Task: estimate the r2SCAN+U result for trigonal ScInMo2O8 (space group P-3m1) (remark: has imaginary modes).
Answer: most negative phonon frequency -57 1/cm and highest lattice vibrational frequency 983 1/cm

Task: estimate the r2SCAN+U result for monoclinic TaWO5 (space group C2/c) (remark: has imaginary modes).
Answer: most negative phonon frequency -79 1/cm and highest lattice vibrational frequency 1003 1/cm

Q: What does r2SCAN+rVV10 give for C4H10CaN2O5 (space group P-1) (remark: has imaginary modes)?
A: The most negative phonon frequency is -36 1/cm, the highest lattice vibrational frequency is 3559 1/cm and the highest LO phonon frequency at Γ is 3559 1/cm.

Task: estimate the r2SCAN meta-GGA result for SrSeO3 (space group P21/m) (remark: has imaginary modes).
Answer: most negative phonon frequency -41 1/cm, highest lattice vibrational frequency 823 1/cm and highest LO phonon frequency at Γ 823 1/cm